PBEsol + non-self-consistent spin-orbit coupling on rescaled r2SCAN geometries gives a freestanding nanowire (growth direction [001], diameter 0.61 nm) of PdSi [No. 62] (periodic Pd6Si6 cell of 12 atoms, current parallel to the wire, at 300 K) (remark: not checked against measurements) a ballistic conductance at E − E_F = -0.2 eV of 1.97 G₀, a ballistic conductance at E − E_F = -0.1 eV of 1.15 G₀, a ballistic conductance at E − E_F = +0.1 eV of 1.05 G₀ and a ballistic conductance at E − E_F = +0.2 eV of 1.01 G₀.
rev-vdW-DF2//r2SCAN+rVV10 predicts that the reaction H(surface) + HI(g) → I(surface) + H2(g) on 4H-SiC(0001):H (1 ML H on the top Si layer) after substitution of 3.1 H nm⁻² by I (simulation cell with a 0.98 nm² cross-section parallel to the surface) (remark: r2SCAN+rVV10 missed its lab check on metals; on the hexagonally stacked one of this polytype's two terraces) has an average reaction energy from zero to this coverage of -0.82 eV and an average ΔE of reaction over the coverage range from 1.0 per nm² to the present coverage of -0.83 eV.
PBEsol predicts that HfO2:N,F in the polar Pca21 orthorhombic phase, 1.56% N and 1.56% F anion-site substitution (zero stress, Hf32O62NF supercell, homogeneous switching with the polar and spacer layers exchanging roles) (remark: the same calculation in r2SCAN+rVV10 missed its lab check; another path to the same state is lower; real films switch at far lower fields) has an intrinsic coercive field for forward switching, from the steepest slope of the energy path of 17.2 MV/cm and an E_c,int from the path's maximum slope, backward direction of 13.5 MV/cm.
optB88-vdW//rev-vdW-DF2 gives the reaction Co(acac)3(g) + 2 SiHCl3(g) + 21/2 H2(g) → CoSi2(s) + 2 CH3CCH(g) + 9/2 C2H4(g) + 6 HCl(g) + 6 H2O(g) (acac: acetylacetonate) (remark: this method missed its lab check, putting depositions too far uphill) an E_elec(products) − E_elec(reactants) of 8.17 eV, a reaction Gibbs energy at 200 °C with all gaseous species at partial pressures of 1 bar of 4.01 eV, a reaction Gibbs energy at 300 °C with all gaseous species at partial pressures of 1 bar of 2.98 eV and a reaction Gibbs energy at 400 °C with all gaseous species at partial pressures of 1 bar of 1.99 eV.
r2SCAN+rVV10 gives a C atom (bonded to 3 H and Hf, and to Si of the surface) of intact adsorbed HfCp2Me2 on surface of dried amorphous SiO2, with exposed Si atoms under strain and 1.4 free OH per square nanometre (adsorbate coverage of 0.69 per nm²) (remark: one small patch, and a learned potential made the glass; the surface is metastable, as it has a lower form; partly dissociated, with a bond stretched by over 18%; at best metastable, as a reacted form is lower) a length of the shortest carbon–hydrogen bond of 1.09 Å, a maximum bond distance r_max(C–H) of 1.11 Å, a C–Hf bond length of 2.45 Å, a C(adsorbate)-Si(surface) bond distance of 1.93 Å and a vertical offset Δz from the highest non-H atom of the pre-adsorption surface of 0.3 Å.
r2SCAN+rVV10 gives the band of the symmetric Ir-C stretch of CH bonded to two C and Ir (one mode per cell) at the reacting site before the step C5H5* + H* → CpH (earlier: CpH dissociates at a bond to H) on clean (111) surface of iridium (cell covering 1.0 square nanometres) an average length of the stretching bonds of 2.200 Å, a Cartesian interatomic force constant along the bond of 3.8 eV/Å² and a share of the assigned vibration in the band of 60 %.
r2SCAN+rVV10 + harmonic transition-state theory on rescaled rev-vdW-DF2 geometries and vibrations gives inward diffusion of B at the Si-terminated (10-11) facet of the hexagonal phase of MoSi2 (B at 1.4 at./nm², from its strongest binding site on the surface to its strongest within 2.15 Å below it) (remark: not checked against measurements) a log₁₀[k(200 °C)/s⁻¹] of -0.6, a log₁₀[k(300 °C)/s⁻¹] of 1.8 and a log₁₀[k(400 °C)/s⁻¹] of 3.5.
ωB97M-V/SMD//B3LYP-D4 gives Ge–Si bond oxidation by aqueous H2O2/HCl in the GeH2(SiH3)-SiH3 cluster model of SiGe (microsolvated by 3 additional waters, 1 M etchant with its components preassociated, oxidation in a single step) (remark: this method missed its lab check) a Gibbs free energy of activation from the separated reactants, Ge–O and Si–O forming, Ge–Si and O–O breaking, 2 H transferred, T = 25 °C of 131.9 kJ/mol.
RPBE on r2SCAN geometries predicts that a manganese substitutional on carbon in hafnium carbide (HfC) [Fm3̄m] (remark: not checked against measurements) has a Mn impurity formation energy, referenced to bulk Mn and diamond of 6.23 eV.
PBEsol on HSE06 geometries gives the scandium–vacancy complex (Sc_Hf–V_O) in monoclinic HfO2 [No. 14] (charge +2, spin 1/2, on the O site with 3 Hf at a mean 2.08 Å, about C1 symmetry, nucleus: Hf with 7 O at 2.04 to 2.26 Å, 4.61 Å from the atom with the most spin) a Voronoi atomic spin population ρ of 0.002 electrons.
PBEsol ΔSCF on HSE06 geometries predicts that an O atom (bonded to 3 Al at 1.73 to 1.94 Å; 3.7 Å from the defect's centre; 3.7 Å into the amorphous Al2O3 from the interface) at interstitial H (charge -1; 4.7 Å into the amorphous Al2O3 from the interface) in a stack of amorphous HfO2 on an amorphous Al2O3 substrate (remark: atoms' shifts narrowly missed their lab check; one small model of the interface) has a final-state (screening) contribution to the O 1s binding energy shift relative to the same atom in the defect-free structure of -0.04 eV.
DD-RSH-CAM gives Br on O's site in rhombohedral YOF [R-3m] (remark: this charge state isn't settled) a nearest-neighbour Br–Y distance, charge state -2 of 2.65 Å, a distance of the Br atom from the lattice site, charge -2 of 0.48 Å, a nearest-neighbour Br–Y distance, charge state -3 of 2.66 Å and a distance of the Br atom from the lattice site, charge -3 of 0.51 Å.
HSE06 on r2SCAN geometries predicts that an O atom (bonded to 2 In and 1 Ga; 3.54 Å from the defect) at interstitial H (charge +1; as a hydroxyl; nearest metals Ga at 2.4 Å, Ga at 2.5 Å, Ga at 2.5 Å, Zn at 2.6 Å and In at 3.1 Å) in amorphous indium gallium zinc oxide with an atomic ratio of In:Ga:Zn = 1:3:2 (remark: such values missed their lab check; a learned potential made the glass) has a ¹⁷O NMR quadrupolar coupling parameter C_Q of 5.18 MHz.
rev-vdW-DF2 predicts that atomic H adsorbed on Rh(211) precovered with 3.7 Si per nm² (1.07 nm² cell) has a shortest H–Rh bond length between adsorbate and surface of 1.81 Å.
ωB97M-V/C-PCM//B3LYP-D4 gives the aqueous reaction H6F2O4Si4 (SMILES F[Si]1(F)O[SiH2]O[SiH2]O[SiH2]O1) + H3PO4 → SiF2(OP(O)(OH)2)(OSiH2OSiH2OSiH2OH) (undissociated molecules at 1 mol/L in pure water, no explicit solvent) (remark: checked against only a few measurements) a change in Gibbs energy on reaction at 25 °C of 38.2 kJ/mol.
HSE06 predicts that the niobium–silicon complex (Nb_Zr–Si_Zr) in monoclinic ZrO2 [No. 14] (most stable geometry for each charge state) (remark: the supercell may bias an open shell's anisotropy; not checked against measurements) has a P_min (q = 0), lowest principal value of the elastic dipole tensor P_ij (P > 0 for expansion) of -22.1 eV, a middle principal value of the elastic dipole tensor P_ij at q = 0 (positive = expands the crystal) of 2.0 eV and a largest principal value of the elastic dipole tensor in charge state 0 (positive for lattice expansion) of 4.1 eV.
HSE06 on HSE06+D3(BJ) geometries predicts that a Hf atom (bonded to 5 O at 2.00 to 2.29 Å and 1 Hf at 3.79 Å; 2.0 Å from the defect's centre; 5.5 Å into the amorphous HfO2 from the interface) at an O vacancy (charge 0; 4.2 Å into the amorphous HfO2 from the interface) in a stack of amorphous HfO2 on monolayer WS2 (remark: one small model of the interface) has an IAO atomic charge of hafnium in the electronic ground state of 1.25 e.
HSE06 gives the gallium–hafnium complex (Ga_Al–Hf_Al) in alpha-Al2O3 (charge 0, spin 1/2, about C3 symmetry, nucleus: Al with 6 O at 1.80 to 2.00 Å, 3.79 Å from the atom with the most spin, mean of 3 alike) (remark: this charge is never the stable one) an aluminum-27 nuclear quadrupole coupling eQV_zz/h of -5.01 MHz, a η_EFG of 0.84, a Voronoi atomic spin population ρ of 0.003 electrons, a N_s↑ − N_s↓ in the atom's PAW sphere of 0.001 electrons, a site-projected net spin of p character (PAW sphere) of 0.001 electrons and a d-projected spin magnetization within the atom's PAW sphere of 0.001 electrons.
PBEsol predicts that perovskite CaTiO3 with 1 La and 1 Na both substituting for Ca per 8 formula units (lowest in energy of the configurations tested, no applied stress, space group Pm, referred to pseudocubic axes a ≤ b ≤ c) (remark: not checked against measurements; the perovskite cell's tilts and polarity may come from its cation order) has an average bond angle at the anions bridging octahedra of 155.2 ° and a largest absolute difference between a cell angle and 90° of 0.7 °.
r2SCAN+rVV10 predicts that rock-salt Al0.75Sc0.25N co-doped with 4.17 at.% Ca and 4.17 at.% Hf (cation basis) (stress-free, Al32Sc12Hf2Ca2N48 SQS supercell, one configuration) has an Al effective coordination number of 5.8, a mean Al bond length of 2.071 Å, a Sc effective coordination number of 5.9, a mean Sc bond length of 2.170 Å, a Ca effective coordination number of 5.9 and a mean Ca bond length of 2.275 Å.
ωB97M-V/SMD//B3LYP-D4 predicts that the aqueous cleavage of the Ge-O bond of Ge(OH)3-OGe(OH)3 (a cluster model of GeO2) by HF (1 further explicit water, etchant at 1 mol/L, associative path) (remark: this method missed its lab check) has a complexation free energy at 25 °C (reactant complex minus separated reactants) of 16.3 kJ/mol, a G(TS1) − G(separated reactants) for Ge–F bond formation with H transfer at 25 °C of 35.3 kJ/mol, a free energy of intermediate 1 (adduct) at 25 °C with respect to the separated reactants of 24.5 kJ/mol, a relative Gibbs energy of the adduct INT2 (25 °C, separated reactants as zero) of 4.3 kJ/mol, a Gibbs free energy of TS3 (2 H transfers) relative to the separated reactants at 25 °C of 34.7 kJ/mol and a ΔG(separated reactants → adduct IM3) at 25 °C of 10.3 kJ/mol.
G0W0@ωB97X-D3(BJ)//ωB97X-D3(BJ) predicts that gaseous ZrI4 (name: zirconium tetraiodide) (remark: not checked against measurements) has an IE of occupied level 1, numbered from the top with degenerate levels merged of 9.8 eV, an IE of occupied level 2, numbered from the top with degenerate levels merged of 10.6 eV, an IE of occupied level 3, numbered from the top with degenerate levels merged of 11.0 eV, an IE of occupied level 4, numbered from the top with degenerate levels merged of 11.2 eV, an IE of occupied level 5, numbered from the top with degenerate levels merged of 11.9 eV and an IE of occupied level 6, numbered from the top with degenerate levels merged of 20.9 eV.
transition-state theory on HSE06-D3(BJ)//r2SCAN+rVV10 with a ωB97M-V cluster correction predicts that the etch step (*O)2(*SiCl)SiCl + Cl(g) → (*O)2SiCl2 + *SiCl• (Cl• breaking the Si-Si dimer bond; O inserted in two of its back bonds) on Si(100)-(2×1), with one Cl on each dimer atom (1.18 nm² cell) (remark: r2SCAN+rVV10 missed its lab check on barriers; a lower path may exist; its electronic state is in doubt; semilocal DFT tends to lower or remove radicals' barriers; without the halogen atom's spin-orbit coupling) has a log10 of the rate per empty site in s⁻¹ for gas-phase reactant at 1 Torr crossing the barrier at 25 °C of -3.1, a log10 of the rate per empty site in s⁻¹ for gas-phase reactant at 1 Torr crossing the barrier at 250 °C of 0.1 and a log10 of the rate per empty site in s⁻¹ for gas-phase reactant at 1 Torr crossing the barrier at 600 °C of 1.9.
r2SCAN + Landauer transport gives Al-for-Si substitution at the (111) twin boundary of MnP-structure NiSi (segregant areal density 2.63 nm^-2) (remark: this method missed its lab check on pure metals' clean boundaries; the solute hardly binds there; the solute's site lies off the boundary plane; may not be converged) a ΔRA relative to the clean boundary of 0.010 fΩ m², an areal resistance of 1.56 fΩ m², a mean electron reflectance of 48.8 % and an areal Landauer conductance of 0.3131 ×10¹⁵ S/m².
r2SCAN+rVV10 predicts that the reaction Fe* + 3 F* + 3 Hacac(g) → Fe vacancy + Fe(acac)3(g) + 3 HF(g) at a top Fe atom (originally bonded to 5 F) on FeF3(01-12) at its fivefold site (1.33 nm² cell) (remark: this method missed its lab check on which materials etch; another spin state is close in energy) has a net reaction energy per atom removed of 3.62 eV.
HSE06 predicts that La-doped polar orthorhombic Hf0.25Zr0.75O2 (Pca2₁) with La on 12.5% of cation sites and charge-compensating vacancies on 3.12% of O sites (stress-free, one Zr21Hf7La4O62 SQS, monodomain, 1 = long axis, 3 = polarization direction with fluorite as the nonpolar reference) (remark: not checked against measurements; the polar phase is strongly distorted) has an elastic modulus C11 of 263 GPa, an elastic modulus C22 of 374 GPa, an elastic modulus C33 of 359 GPa, an elastic modulus C23 of 125 GPa, an elastic modulus C13 of 77 GPa and an elastic modulus C12 of 104 GPa.
G0W0@ωB97X-D3(BJ)//ωB97X-D3(BJ) gives gaseous WOF4(NHMe2) (name: (dimethylamine)tetrafluorooxotungsten) (remark: not checked against measurements) an IE of occupied level 1, numbered from the top with degenerate levels merged of 11.4 eV, an IE of occupied level 2, numbered from the top with degenerate levels merged of 13.0 eV, an IE of occupied level 3, numbered from the top with degenerate levels merged of 14.2 eV, an IE of occupied level 4, numbered from the top with degenerate levels merged of 14.3 eV, an IE of occupied level 5, numbered from the top with degenerate levels merged of 14.3 eV and an IE of occupied level 6, numbered from the top with degenerate levels merged of 14.7 eV.
r2SCAN+rVV10//rev-vdW-DF2 gives the reaction Al(CH3CH(CH2)CH3)(dmap)* → Al(dmap)* + CH3CH(CH2)CH3* on Al/Cu-terminated θ-CuAl2(101) (dmap: 1-dimethylamino-2-propoxide) (remark: the same calculation in rev-vdW-DF2 missed its lab check) an E_TS − E_IS, with the adsorbed reactant as initial state of 1.02 eV.
RPBE on rescaled rev-vdW-DF2 geometries gives inward migration of oxygen at the Co/Si-terminated (100) surface of CoSi (most weakly bound O adatom at a coverage of 10.3 atoms/nm² (8 per cell), the rest remaining adsorbed, from its most stable surface site to its most stable subsurface site within 2.15 Å of the surface) (remark: not checked against measurements; metastable, as a structure with a displaced host atom lies lower; the highest saddle may be that of a move along the surface; the saddle leads to a state with another adatom moved) an overall activation energy (no ZPE) of 1.46 eV.
harmonic transition-state theory on rev-vdW-DF2 predicts that the reaction ScCp2Cl* → Sc(cyclo[CCHCHCHCH])CpCl* + H* on Al/Sc-terminated Al3Sc(111) precovered with 3.4 CH3CH(CH2)CH3 per nm² (2.03 nm² of surface per periodic cell) (remark: this method missed its lab check on clean surfaces' barriers; may be too fast, as any rise to the separated fragments isn't counted) has a base-10 logarithm of the forward reaction rate constant in s⁻¹ at 200 °C of -3.3, a base-10 logarithm of the forward reaction rate constant in s⁻¹ at 300 °C of -0.7, a base-10 logarithm of the forward reaction rate constant in s⁻¹ at 400 °C of 1.2 and a base-10 logarithm of the reaction probability per incident gas molecule at 300 °C, if not blocked by the layer of -14.1.
rev-vdW-DF2 on r2SCAN+rVV10 geometries gives the reaction Si-CH3 + H2S → Si-SH + CH4 of one molecule with one Si-CH3 bond in hydrogenated amorphous silicon-carbon alloy (a-SiC:H) with 42 at.% H (model composition Si40C44H60) (for cleavage of one typical Si–C bond of length 1.88 Å, Si center bound to 4 C, departing C bound to 3 H and 1 Si, angles at C of 106°, 108° and 120° to the bond) (remark: not checked against measurements; the glass is a bond-switching model) a relative energy ΔE of the reactant complex (free gas + empty glass = 0) of 0.51 eV.
LAK ΔSCF on r2SCAN geometries gives an In atom (neighbours O at 2.01, 2.02, 2.12, 2.33 and 2.43 Å; nearest metal In at 3.14 Å; 3.89 Å from the defect) at interstitial H (charge +1; as a hydroxyl; nearest metals Ga at 2.3 Å, Ga at 2.6 Å, In at 2.8 Å, Zn at 2.9 Å and In at 3.0 Å) in amorphous InGaZnO4 cooled from the melt at 3 K/ps (remark: not checked against measurements; a learned potential made the glass; includes a lasting rearrangement of the glass; without the cell's charged background, about 0.2 eV higher per unit of positive charge) an In 3d chemical shift in binding energy, referenced to the average of all In sites in the defect-free film of -0.07 eV.